{"formula": "third transition state in the aqueous cleavage of the Hf-O bond of HfF3-OSi(OH)3 (a cluster model of a silicate of Hf) by H3PO4", "case": "3 further explicit waters, etchant at 1 mol/L, a path on which the metal first binds the new group; at this point: H transfer", "xc": "B3LYP-D4/C-PCM", "Hf–O distance to the leaving group [Å]": 2.226, "abs(ν_imag) [1/cm]": 523}
{"formula": "reaction Ti(CH3)* → Ti* + CH3* on Si-terminated C54-TiSi2(111)", "xc": "harmonic transition-state theory on rev-vdW-DF2", "remark": "this method missed its lab check on barriers", "log10 of the forward rate coefficient in s⁻¹ at 200 °C": 7.9, "log10 of the forward rate coefficient in s⁻¹ at 300 °C": 8.5, "log10 of the forward rate coefficient in s⁻¹ at 400 °C": 8.9, "log10(k_rev/s⁻¹) at 300 °C, per site at unit coverages": 11.5}
{"formula": "isolated neutral Ne–Al atom pair", "case": "pair energy minus the sum of the isolated-atom energies, lowest state found", "xc": "scalar-relativistic MP2", "remark": "not checked against measurements", "pair potential V(r) at r = 2.6 Å [eV]": 0.151, "pair potential V(r) at r = 2.8 Å [eV]": 0.077, "pair potential V(r) at r = 3 Å [eV]": 0.035}
{"formula": "a-InGaZnO₄ (low density, 4.75 g/cc)", "case": "In atom (bonded to 5 O at 2.05 to 2.27 Å), quenched, defect-free, sample ID 1", "xc": "LAK on r2SCAN geometries", "remark": "such values missed their lab check, which had only other elements; a learned potential made the glass", "¹¹⁵In quadrupolar coupling constant C_Q [MHz]": 203}
{"formula": "reaction CH₃OH* + F* → CH₃O* + HF* on Mo(110) precovered with 10.7 F per nm²", "case": "simulation cell of 1.12 nm² in the surface plane", "xc": "RPBE//rev-vdW-DF2", "remark": "the layer rearranges into a lower form than its reference; the layer rearranges into a higher form than its reference, and a lower one may exist; the layer has a lower arrangement that the search missed; the top lies below the separated reactants or products", "barrier height from the separately adsorbed reactants [eV]": -0.02}
{"formula": "Ta", "sg": "Im3̄m", "case": "randomly located nitrogen interstitial defects (N_i), defect-to-lattice-site ratio 3.0:100, frozen ions, orientationally averaged", "xc": "LDA + Kubo-Greenwood on PBEsol geometries", "remark": "not checked against measurements", "residual resistivity ρ0 [micro-ohm cm]": 13.8, "specific residual resistivity of the defects ρ0/c [μΩ cm per % of sites]": 4.6}
{"formula": "non-crystalline Ga₂O₃", "case": "Ga atom (bonded to 4 O at 1.82 to 1.90 Å) (the higher in coupling of 2 such), quenched, defect-free, sample ID 1", "xc": "r2SCAN", "remark": "such values missed their lab check; a learned potential made the glass", "⁷¹Ga quadrupole coupling C_Q (eQV_zz/h) [MHz]": 16.9, "quadrupole asymmetry parameter η": 0.80}
{"formula": "hydroxylated α-cristobalite SiO₂(101) with 4.9 single silanols per nm²", "case": "etch step (*O)2SiF2 + HCl(g) + H2O(g) → (*O)SiClF2 + *OH + H2O(g) (HCl breaking the Si-O back bond, with H2O as the proton's relay; once the site has reacted with 1 HF), lateral cell area of 1.63 nm²", "xc": "r2SCAN+rVV10", "zero-point energy correction to the reaction energy, from separated reactants to separated products [eV]": 0.13}
{"formula": "zinc-blende GeSi", "sg": "F-43m", "case": "Pb on Si's site, ordered model, neutral, 1e20 defects/cm³", "xc": "PBEsol (partly with r2SCAN force constants) + T-matrix and Boltzmann transport", "remark": "the same calculation in r2SCAN missed its lab check; the real, disordered material conducts heat much less well", "phonon thermal conductivity at 300 K with mean free paths limited to 20 nm by boundary scattering [W/m·K]": 7.61, "phonon thermal conductivity at 300 K with mean free paths limited to 100 nm by boundary scattering [W/m·K]": 15.4, "phonon thermal conductivity at 300 K with mean free paths limited to 1000 nm by boundary scattering [W/m·K]": 24.2}
{"formula": "amorphous HfO₂ surface with an OH density of 6.7 nm⁻²", "case": "reaction [C6H6N]* + Hf(OtBu)4 → OtBu* + [C6H6N]Hf(OtBu)3 (Hf(OtBu)4 = tetrakis(tert-butoxo)hafnium) at a full inhibitor layer of aniline (bound by aniline + OH* → C6H6N* + H2O; 4.2 per nm²), less one molecule per cell,, 1.19 nm² supercell, gas pressure 10 Pa", "xc": "transition-state theory on r2SCAN+rVV10", "remark": "not checked against measurements; an unconfirmed saddle; crowded by its periodic images; one patch of a glass that a learned potential made; with estimated vibrations", "log₁₀ of the Arrhenius prefactor for the surface reaction starting from the adsorbed state, in s⁻¹, at 250 °C": 10.9, "common logarithm of the forward reaction rate coefficient (per second, from the adsorbed state) at 250 °C": -6.3}
{"formula": "amorphous 10:1:1 indium-gallium-zinc oxide", "case": "In atom (bonded to 5 O at 2.05 to 2.26 Å), quenched, defect-free, sample ID 2", "xc": "LAK on r2SCAN geometries", "remark": "such values missed their lab check, which had only other elements; a learned potential made the glass", "¹¹⁵In quadrupolar coupling constant C_Q [MHz]": -229}
{"formula": "SiI₃N(C(CH₃)(NCH₃))(CH₃) on the Ni-terminated δ-Ni₂Si(100) surface (b < a < c)", "xc": "RPBE//rev-vdW-DF2", "remark": "the same calculation in rev-vdW-DF2 missed its lab check; a lower, chelated state may have been missed; some starts fell apart, so it may be short-lived", "adsorption energy E_ads (negative = bound) [eV]": -0.16, "formation energy, gas references CH₄, NH₃, SiH₄, HI and H₂ [eV]": 3.14}